Computed values

monoclinic NiCoRh8 in P2/m
functional: DFT (PBEsol)
average distance d_avg from Co to the 12 nearest atoms: 2.602 Å
average distance d_avg from Ni to the 12 nearest atoms: 2.603 Å

Ca3As2P in P-62m, Sc substituting for Ca (site 2 of 2), 1 in 18
functional: hybrid DFT (HSE06)
substitution energy E_sub: 0.12 eV